{"formula": "intermetallic VMoPtNi", "sg": "Pmmm", "xc": "HSE06", "average DOS within approximately ±0.2 eV of the Fermi level [states/eV per atom]": 0.445, "mean carrier speed at the Fermi energy [10⁵ m/s]": 6.233}
{"formula": "GaAl4PAs4", "sg": "R3m", "xc": "r2SCAN", "E_form [eV per atom]": -0.6}
{"formula": "SrZrSbAsO8", "sg": "Cm", "xc": "SevenNet-0 (machine-learned potential)", "atomic volume [A^3/atom]": 16}
{"formula": "Sn2TiSe5Te", "sg": "P3m1", "xc": "rev-vdW-DF2", "E_form [eV per atom]": -0.5}